According to DFT (r2SCAN), a free-standing 1.82 nm thick (110) film of NiAl (Pm-3m) (9 atomic layers, with 8.6 H atoms/nm² adsorbed in an ordered layer on the top face) (remark: not checked against measurements) has a hydrogen adsorption energy ΔE_ads per adatom (referenced to ½ H2, negative if favorable, without zero-point correction) of -0.39 eV.